r2SCAN+rVV10 run on K-Hg-Bi compound K3Hg2Bi3 (#63) finished: net moment = 0.00 μB per atom